Calculated properties

r2SCAN meta-GGA gives an O atom (bonded to 1 In and 3 Zn; 3.41 Å from the defect) at an O vacancy holding one H (charge +1; as H on metal; the missing O was bonded to 2 In and 1 Zn; nearest metals Zn at 1.8 Å, In at 2.0 Å, In at 2.3 Å, In at 3.2 Å and Zn at 3.5 Å) in a-InZnO (In:Zn = 1:2) (remark: not checked against measurements; a learned potential made the glass; without the cell's charged background, about 0.2 eV higher per unit of positive charge; with the core hole its sign may differ) an O 1s binding energy shift without final-state effects, relative to the O average in the defect-free film of 0.38 eV and an O 1s binding energy shift in the initial-state approximation, relative to the same atom without the defect of -0.04 eV.
r2SCAN molecular dynamics gives the recoil ejection of F from the surface of fluorinated bixbyite In2O3(111), with 10.1 F per nm² (F atom 0.39 Å below the topmost atom, with 2 F-In bonds to the surface, 5.52 eV recoil along the outward surface normal, 1.78 nm² cell, 0 K, single trajectory) a magnetic moment from the spin density inside the F's atomic spheres at a simulation time of 7.39 fs of 0.00 Bohr magnetons, a magnetic moment from the spin density inside the F's atomic spheres at a simulation time of 15.84 fs of 0.00 Bohr magnetons, a magnetic moment from the spin density inside the F's atomic spheres at a simulation time of 24.3 fs of 0.00 Bohr magnetons, a magnetic moment from the spin density inside the F's atomic spheres at a simulation time of 36.74 fs of 0.31 Bohr magnetons, a magnetic moment from the spin density inside the F's atomic spheres at a simulation time of 51.71 fs of 0.45 Bohr magnetons and a magnetic moment from the spin density inside the F's atomic spheres at a simulation time of 68.7 fs of 0.53 Bohr magnetons.
rev-vdW-DF2 gives a lone Ti adatom on biaxially stretched graphene (3% tensile strain) (remark: the same calculation in r2SCAN+rVV10 missed its lab check on barriers; a closer site of lower spin may have been missed) a minimum activation energy for surface diffusion by hopping of 0.609 eV.
TASK predicts that C_O-H complex near the a-SiO₂/a-InGaZnO₄ interface (depth in a-InGaZnO₄ = 6.7 Å, relative to interface 2) (remark: one site in one model; a metastable level in HSE06; includes a wider rearrangement of the stack; an unsure charge correction; the same calculation in HSE06 missed its lab check) has a +4/+3 trap level above the valence band edge of amorphous InGaZnO₄ of 1.15 eV.
optB88-vdW//rev-vdW-DF2 predicts that the reaction Rh(Me-amd)(CO)2* + O* → Rh(CH3NC(CH3)NCH2)(CO)2* + OH* on Rh(111) precovered with 10.2 O per nm² (1.57 nm² cell, Me-amd: N,N'-dimethylacetamidinate) (remark: the same calculation in rev-vdW-DF2 missed its lab check on clean surfaces' barriers; the barrier may be too high, as the path starts above the reactants' lowest state) has a transition-state energy relative to the separately adsorbed reactants of 1.18 eV.
r2SCAN+rVV10 predicts that a substrate-free ZrO₂ film 6 cation layers thick, cut parallel to the (-111) plane of the monoclinic P21/c crystal (adsorbate-free, 1 Sr substituted for Zr and 1 O removed per 44 Å² cell, Sr one cation layer below the outermost) (remark: not checked against measurements; includes a move of the O vacancy to the surface) has a layer-resolved mean bond-vector change on doping, cation layer 1 from the dopant side of 0.82 angstrom, a layer-resolved mean bond-vector change on doping, cation layer 2 from the dopant side of 0.44 angstrom, a layer-resolved mean bond-vector change on doping, cation layer 3 from the dopant side of 0.13 angstrom, a layer-resolved mean bond-vector change on doping, cation layer 4 from the dopant side of 0.06 angstrom, a layer-resolved mean bond-vector change on doping, cation layer 5 from the dopant side of 0.03 angstrom and a layer-resolved mean bond-vector change on doping, cation layer 6 from the dopant side of 0.02 angstrom.
PBE0-D3(BJ)/SMD//B3LYP-D4 predicts that the oxidative attack of aqueous ClO⁻ on the Ge–Si bond of the Ge(SiH₃)₂(OH)–SiH₃ cluster model of SiGe (explicit solvation by 3 further H2O, 1 mol/L etchant, a pathway other than the lowest identified, oxidation proceeding in one step) (remark: this method missed its lab check; only the oxidant's O transfer was searched, and its Cl transfer may be much faster; ωB97M-V's barriers for Ge and SiGe are far above those from measured etch rates) has a Gibbs free energy barrier at 25 °C (largest rise from the reactants or any preceding minimum) of 44.3 kJ mol⁻¹.
r2SCAN meta-GGA gives Rh on In's site in zinc-blende InP [F-43m] (net spin 1 μB at charge +1 and 2 μB at charge 0) (remark: the spin is unsure) a ΔQ (+1/0) of 2.33 amu^½ Å and a maximum atomic displacement between charge states +1 and 0 of 0.11 angstrom.
LC-ωPBE-D3(BJ)/SMD//B3LYP-D4 with no outer waters gives the aqueous equilibrium [VO(H3SiO4)(OH)(H2O)3]⁺ + H4SiO4 ⇌ [VO(H3SiO4)2(H2O)3]⁺ + H2O (ligand, in any protonation state: silicate) (remark: not checked against measurements, and ωB97M-V/SMD's mean absolute error on binding constants is 9.3 log units) a logarithm of the equilibrium constant (log_10 K) at 25 °C of -0.5.
HSE06 ΔSCF predicts that a Si atom (bonded to 2 O at 1.64 to 1.77 Å and 2 C at 1.86 to 1.88 Å; 3.2 Å from the defect's centre; 0.7 Å into the 4H-SiC from the interface) at a Si vacancy (charge +2; 0.7 Å into the 4H-SiC from the interface) in a stack of SiO₂ on (11-20)-oriented SiC (4H polytype) (remark: atoms' shifts narrowly missed their lab check; one small model of the interface; includes a wider rearrangement of the stack; atoms move off their sites; the frozen core made Si's shifts 12% too large in test molecules) has a Si 2p core-level shift relative to the mean binding energy inside defect-free 4H-SiC of 2.70 eV.
r2SCAN on HSE06 geometries predicts that Nb on the Zr site complexed with a H interstitial defect (Nb_Zr–Hᵢ) in monoclinic O₂Zr (charge -1, spin 1/2, about C1 symmetry, nucleus: O with 2 Zr at 2.03 to 2.14 Å and 1 Nb at 2.08 Å, 2.08 Å from the atom with the most spin) (remark: in a test radical the isotropic part was over 25% off the all-electron value) has a ¹⁷O isotropic hyperfine coupling constant of 0.35 MHz and an electron–nuclear dipolar coupling constant T for ¹⁷O (A∥ = A_iso + 2T) of -2.90 MHz.
r2SCAN+rVV10 gives Ti(NMe2)4 adsorbed on GaN(0001), with NH2 on three in four of the top Ga atoms and NH3 on the rest (coverage 0.95 per nm², intact) (remark: the slab has an unscreened polarization field) an adsorbate net charge from Bader analysis of -0.02 e and a VL shift upon adsorption of -0.10 eV.